Calculated properties

Compound, System, Functional, Remark, Result
amorphous HfO2 with 6.7 OH per nm², "reaction O-H* + HfCpCl3 → O-HfCl3* + CpH (HfCpCl3 = trichloro(cyclopentadienyl)hafnium) at a full inhibitor layer of acetylacetone (enol) (bound by Hacac + OH* → C5H7O2* + H2O; 3.3 per nm²), 1.19 nm² cell, gas at 10 Pa", transition-state theory on optB88-vdW//r2SCAN+rVV10, "not checked against measurements; a surface atom is drawn up, over an unknown barrier; an unconfirmed saddle; one patch of a glass that a learned potential made; with estimated vibrations", "log10 of the first-order rate constant for reaction of the adsorbed species, in s⁻¹, at 250 °C -7.6"
clean (110) surface of tungsten, "reaction AlCl3 → AlCl2* + Cl* at a full inhibitor layer of aniline (bound by aniline → C6H6N* + ½ H2; 2.7 per nm²), 1.48 nm² slab cell, gas phase at 10 Pa", transition-state theory on optB88-vdW//r2SCAN+rVV10, "not checked against measurements; the inhibitors move aside, over an unknown barrier; with estimated vibrations", "log10 of the first-order rate constant for reaction of the adsorbed species, in s⁻¹, at 250 °C 2.4"
"dried amorphous SiO2, with strained, exposed Si and 1.4 free OH per nm²", "reaction [C2H6N]* + Ru(EtCp)2 → EtCp* + [C2H6N]Ru(EtCp) (Ru(EtCp)2 = bis(ethylcyclopentadienyl)ruthenium) at a full inhibitor layer of (dimethylamino)trimethylsilane (bound by SiMe3(NMe2) → SiC3H9* + C2H6N*; 0.7 per nm²), 1.45 nm² cell, gas at 10 Pa", transition-state theory on HSE06-D3(BJ)//r2SCAN+rVV10, "not checked against measurements; a higher saddle may lie on the way; from a constrained structure, not a true saddle; one patch of a glass that a learned potential made; the slab has a lower form; with estimated vibrations", "log10 of the first-order rate constant for reaction of the adsorbed species, in s⁻¹, at 250 °C -35.2"
Si(110) surface with each topmost Si atom capped by one hydrogen atom, "reaction MoCl5 → MoCl4* + Cl* (opening one of the surface's Si-Si bonds), 1.25 nm² slab cell, gas phase at 10 Pa", transition-state theory on rev-vdW-DF2//r2SCAN+rVV10, this method missed its lab check on sticking probabilities; a higher saddle may lie on the way; a spin crossing wasn't calculated; other bonds change too; with estimated vibrations, "log10 of the first-order rate constant for reaction of the adsorbed species, in s⁻¹, at 250 °C -0.8"
bare (100) face of TiN, "reaction MoCl5 → MoCl4* + Cl* at a full inhibitor layer of p-toluidine (bound by toluidine → C7H8N* + ½ H2; 5.6 per nm²), less one molecule per cell,, 1.78 nm² slab cell, gas phase at 10 Pa", transition-state theory on rev-vdW-DF2//r2SCAN+rVV10, "not checked against measurements; each molecule is taken to wait as the bound ion; from a constrained structure, not a true saddle; the adsorbed precursor is ionized, so this holds only at about one per cell; the top may be a constrained point on the way into the layer; with estimated vibrations", "log10 of the first-order rate constant for reaction of the adsorbed species, in s⁻¹, at 400 °C -7.2"
Mo(110) with a (2×1) overlayer of 0.5 ML O in threefold hollow sites, "reaction Ru(tmm)(CO)3 → RuC6H6O2* + CO* (Ru(tmm)(CO)3 = tricarbonyl(trimethylenemethane)ruthenium), 1.12 nm² slab cell, gas phase at 10 Pa", transition-state theory on optB88-vdW//r2SCAN+rVV10, "r2SCAN+rVV10 missed its lab check on sticking probabilities; a lower, reacted state exists; with estimated vibrations", "log10 of the first-order rate constant for reaction of the adsorbed species, in s⁻¹, at 250 °C 10.6"
amorphous Ta₂O₅ with 4.7 OH per 100 Å² of surface, "reaction MoCl5 → MoCl4* + Cl* at a full inhibitor layer of aniline (bound by aniline + OH* → C6H6N* + H2O; 3.9 per nm²), 1.27 nm² slab cell, gas phase at 10 Pa", transition-state theory on HSE06-D3(BJ)//r2SCAN+rVV10, "not checked against measurements; from a constrained structure, not a true saddle; its electronic state is in doubt; one patch of a glass that a learned potential made; the adsorbed precursor is ionized, so this holds only at about one per cell; the constraint may raise the top; the slab has a lower form; with estimated vibrations", "log10 of the first-order rate constant for reaction of the adsorbed species, in s⁻¹, at 400 °C -2.5"
unpassivated (111)-oriented CoSi₂ with a terminal Si-Co-Si trilayer, "reaction [C6H6N]* + MoCl5 → Cl* + [C6H6N]MoCl4 at a full inhibitor layer of aniline (bound by aniline → C6H6N* + H*; 3.6 per nm²), 1.10 nm² slab cell, gas phase at 10 Pa", transition-state theory on rev-vdW-DF2//r2SCAN+rVV10, "not checked against measurements; an unconfirmed saddle; the adsorbed precursor is ionized, so this holds only at about one per cell; with estimated vibrations", "log10 of the first-order rate constant for reaction of the adsorbed species, in s⁻¹, at 400 °C -2.3"